Calculated properties

Q: What does r2SCAN give for trigonal Ta$_2$Co$_8$NiGa [No. 156] (remark: doubtful: it includes the strain energy of another functional's geometry)?
A: The formation energy is -0.01 eV per atom.

Q: What does vdW-DF-cx give for V3Al [P63/mmc] (remark: doubtful: it includes the strain energy of another functional's geometry)?
A: The formation energy is -0.05 eV per atom.

Q: What does HSE06 give for InAl2BP4 [Imm2] (remark: doubtful: it includes the strain energy of another functional's geometry)?
A: The formation energy is 0.01 eV per atom.

Task: estimate the PBEsol result for Ta5Cr4Mo [P4/mmm].
Answer: formation energy -0.04 eV per atom